{"formula": "non-crystalline SiO2 with 4.1 surface OH groups per square nanometer", "case": "RuO4 adsorbed on a full inhibitor layer of butanoic acid (bound by nPrCOOH + OH* → C4H7O2* + H2O; 3.4 per nm²), 1.45 nm² cell", "xc": "r²SCAN+rVV10", "remark": "one patch of a glass that a learned potential made; the slab has a lower form", "shortest ruthenium–oxygen distance, from the molecule to an inhibitor [angstrom]": 2.93, "z-position of the precursor Ru relative to the top heavy atom of the undisturbed layer [angstrom]": -1.9, "adsorbate net charge from Bader analysis [e]": -0.04}